Calculated properties

1. MnP-type NiSi(010) / about 5 Å of melt-quenched TiN / MnP-type NiSi(010) junction, ensemble mean of 3 small samples, stack listed upward from the bottom, close-packed rows parallel: r²SCAN (remark: this method missed its lab check; a learned potential made the glass; the film has reacted with the leads) minimum rigid work of separation over all cuts 3.25 J/m^2, relaxed W_sep at the weakest rigid cut 2.06 J/m^2
2. a-In–Ga–Zn–O with cation ratio In:Ga:Zn = 1:3:6, O atom (bonded to 1 In, 1 Ga and 1 Zn; 2.90 Å from the defect) at interstitial H (charge -1; as H on metal; nearest metals Ga at 1.6 Å, Zn at 1.9 Å, Ga at 2.5 Å, Zn at 3.2 Å and Zn at 3.5 Å): LAK on r2SCAN geometries (remark: such values missed their lab check; a learned potential made the glass; usually not the lowest form at this charge) NQCC C_Q for ¹⁷O 4.06 MHz
3. indium gallium zinc oxide (InGaZnO4) (P2/m, #10), Zn_Ga-Zn_Ga associate, Ga and Zn ordered in rows, charge +1, spin 3/2, about Cs symmetry, nucleus: Zn with 4 O at 1.95 to 2.00 Å, part of the defect, 2.52 Å from the atom with the most spin: r2SCAN on HSE06 geometries (remark: the isotropic part lacks core polarization) isotropic hyperfine coupling constant of ⁶⁷Zn -9.39 MHz, axial component (A∥ − A_iso)/2 of the ⁶⁷Zn hyperfine tensor 1.45 MHz
4. amorphous TiO2 with 4.1 OH per nm², reaction O-H* + MoO2(acac)2 → O-MoO2(acac)* + Hacac (MoO2(acac)2 = bis(acetylacetonato)dioxomolybdenum), 1.46 nm² cell, gas at 10 Pa: transition-state theory on rev-vdW-DF2//r2SCAN+rVV10 (remark: this method missed its lab check on sticking probabilities; a lower path may exist; a lower, reacted state exists; one patch of a glass that a learned potential made; the saddle may be that of another motion; with estimated vibrations) Arrhenius parameter E_a for the rate constant from the adsorbed state at 250 °C 0.82 eV, log10 of the rate constant from the adsorbed state in s⁻¹ at 250 °C 5.1, log10(k_rev/s⁻¹) at 250 °C 5.9, lg of the reactive collision probability at the surface at 250 °C -1.9
5. gas-phase dissociation BMe2(NSi2H6)⁻ → BMe2 + NSi2H6⁻: ωB97M-V//ωB97X-D3(BJ) (remark: not checked against measurements; the ion is at best metastable) fragmentation energy at 0 K 1.98 eV
6. ionization equilibrium [Co(C2HO4)(H2O)5]⁺ ⇌ H⁺ + [Co(C2O4)(H2O)4] + H2O in aqueous media, ligand, in any protonation state: oxalate: ωB97M-V/C-PCM//B3LYP-D4 with no outer waters and a literature proton hydration energy (remark: the same calculation in ωB97M-V/SMD missed its lab check) −log K_a at 25 °C -2.1
7. Ge(001)-(2×1):Cl, reaction SiH4(g) + Cl* → H* + SiH3Cl(g) (exchange with a surface group; the two bonds swap partners) at a surface Sn atom next to Ge, surface supercell of 2.56 nm²: transition-state theory on RPBE//r2SCAN+rVV10 (remark: not checked against measurements) log10 r (r in s⁻¹ per free site), from the gas phase at 1 Torr and 300 °C -11.7, log10 r (r in s⁻¹ per free site), from the gas phase at 1 Torr and 400 °C -9.5, log10 r (r in s⁻¹ per free site), from the gas phase at 1 Torr and 500 °C -7.9
8. H2S on an unsupported h-BN monolayer, intact molecule, surface coverage 0.74 nm^-2: r2SCAN+rVV10 closest-contact distance between adsorbate S and surface N atoms not bonded to each other 3.27 Å, largest change in S–H bond distance upon adsorption 0.002 Å
9. cyclo[CH(CH3)CH2CH2CH2CH2]_ads → cyclo[C(CH3)CH2CH2CH2CH2]_ads + H_ads at the iridium (211) surface: rev-vdW-DF2 (remark: this method missed its lab check) forward activation barrier from the adsorbed reactant 0.33 eV, transition-state energy relative to the gas-phase reactant -0.53 eV
10. BCl2(a) → BCl(a) + Cl(a) on the Mo(110) surface with a preadsorbed boron density of 23.2 atoms/nm², A = 1.12 nm²: harmonic transition-state theory on rev-vdW-DF2 (remark: this method missed its lab check on clean surfaces' barriers) log10 k_fwd (s⁻¹) at 200 °C 10.0, log10 k_fwd (s⁻¹) at 300 °C 10.4, log10 k_fwd (s⁻¹) at 400 °C 10.7, log10 of the site-normalized backward rate constant in s⁻¹ at unit coverages, 300 °C 3.9
11. the aqueous conversion of [In(C2H8N2)(H2O)4]³⁺ (octahedral, singlet, ligand bound by 2 amine N) to [In(C2H9N2)(OH)(H2O)4]³⁺ (octahedral, singlet, ligand bound by 1 amine N, protonated at amine N), balanced by liquid water; ligand, in any protonation state: ethylenediamine: PBE0-D3(BJ)/SMD//B3LYP-D4 with no outer waters (remark: not checked against measurements) standard free energy change ΔG° at 25 °C 12.2 kJ mol⁻¹
12. gaseous W(NtBu)(NMe2)⁻, triplet, anion of: (tert-butylimido)(dimethylamido)tungsten: PBE0-D3(BJ)//ωB97X-D3(BJ) (remark: the singlet is spin-contaminated, so the true gap is probably about twice this; a ground state's spin is unsure) singlet–triplet electronic energy gap (E_S − E_T) 0.26 eV
13. an O vacancy in a stack of amorphous HfO2 between TiN(111) electrodes with 5.2 more O per nm², 1.6 Å from the electrode's outer plane at interface 2, at a site bonded to 3 Hf + 3 Ti, 8.6×10¹³ per cm²: HSE (remark: one site in one model; run without spin; not checked against measurements) formation energy with E_F at the electrode Fermi level, relative to O2 molecules 4.98 eV, scavenging energy for moving this site's O to an interstitial site inside the electrode (negative = favourable) 5.98 eV, scavenging energy for moving this site's O into an existing N vacancy in the electrode (negative = favourable) 0.57 eV
14. CH3CH2CH2CH3/TiN(100) with mixed N/Ti termination: detailed balance with unit sticking on optB88-vdW//rev-vdW-DF2 (remark: the same calculation in rev-vdW-DF2 missed its lab check on binding energies) log₁₀ of the desorption rate coefficient in s⁻¹ at 200 °C 10.2, log₁₀ of the desorption rate coefficient in s⁻¹ at 300 °C 11.1, log₁₀ of the desorption rate coefficient in s⁻¹ at 400 °C 11.6
15. gaseous C2F5CN, name: pentafluoropropionitrile: ωB97M-V without VV10//ωB97X-D3(BJ) permanent electric dipole moment 1.42 D, isotropic static electronic polarizability 6.74 Å^3
16. substitutional N on the O site in amorphous In-Ga-O (In:Ga = 1:2), site-averaged value: HSE (remark: a learned potential made the glass; not checked against measurements, and a related check on crystals missed) ΔE for filling V_O with ½N2 (q = 0 → -1, E_F = E_CBM, negative if favorable) -0.15 eV, ΔE for filling V_O with ½N2 (q = +2 → -1, E_F = E_CBM, negative if favorable) -0.54 eV